* KCaBi in P6$_3$/mmc, #194: HSE06 calculated smallest valence-to-conduction band separation at the same k-point 0.39 eV
* Mo$_3$Ru$_4$Pd in P$\bar{6}$m2, #187: r2SCAN formation energy 0.0 eV atom⁻¹
* Sr$_4$Bi$_2$O in I4/mmm, #139: r2SCAN compression modulus 42 GPa
* KNa$_2$BP$_2$ in I4/mmm, #139: HSE06 calculated bandgap energy 2.5 eV
* RbMo₃S₃ in P6₃/m, hexagonal: PBE calculated bandgap energy 0.0 eV
* Tl$_2$Ti(BO$_3$)$_2$ in R$\bar{3}$m, #166: r²SCAN+rVV10 shear elastic modulus 31.7 GPa, tensile modulus 82.4 GPa
* YbNiH$_6$ in R$\bar{3}$m, #166: r2SCAN (remark: the magnetic order is undecided) total magnetic moment per atom 0.0 μB per atom
* CuBS$_2$ in Pna2$_1$, #33: PBE density ρ 4.01 g/cm3, signed distance to the hull of all other phases (positive above) -23 meV/atom, E$_{coh}$ per atom 4.32 eV atom⁻¹
* Cs₂NaBiBr₆ in Fm3̄m, cubic: r²SCAN+rVV10 weight loss as bromine in the first decomposition step 8.2 %
* CaAuSn in F-43m: r2SCAN density ρ 7.57 g/cm3, signed distance to the hull of all other phases (positive above) 89 meV/atom, E$_{coh}$ per atom 3.63 eV atom⁻¹, DOS at the Fermi level 0.69 per eV per atom
* Cs$_2$HfO$_3$ in Cmcm, #63: r²SCAN+rVV10 density ρ 6.48 g/cm3, signed distance to the hull of all other phases (positive above) -82 meV/atom, E$_{coh}$ per atom 5.56 eV atom⁻¹
* Li$_3$Cu$_3$V$_2$O$_8$ in C2/c, #15: r2SCAN optical dielectric constant calculated with r2SCAN 5.43